Calculated properties

Within MS-PBEl, the (101) surface of Ba1 Pt1 Ti1 in P4/nmm (t_film = 11.6 Å) (remark: doubtful: it includes the strain energy of another functional's geometry) is found to have a surface energy of 1.0 J/m².